r²SCAN predicts that In2AlSb3 [Imm2] has a density of 5.189 g/cm³, a mean distance to the nearest neighbour of 2.729 Å, a lattice constant a of 4.546 Å, a lattice constant b of 13.63 Å, a lattice constant c of 6.425 Å and a mean distance from the Sb site to its 4 nearest neighbours of 2.784 Å.
r²SCAN predicts that orthorhombic palladium sulfide (Pd3S) [Cmcm] (-1.5% axial strain in the [100] direction) has a density of states within about 0.2 eV of the Fermi level of 0.335 states/eV per atom, an energy relative to the unstrained cell of 1.521 meV/atom and a uniaxial stress, positive in tension of -2.212 GPa.
r²SCAN gives monoclinic intermetallic La4CoAg2 [C2/m] (at 6 gigapascals) a lattice constant a of 11.24 Å, a lattice constant b of 5.123 Å, a lattice constant c of 6.287 Å, a density of 8.112 g/cm³ and a mean distance to the nearest neighbour of 2.650 Å.
DFT-LDA gives Na2MgGeS4 [I-42m] a volume of 19.2 Å³ per atom.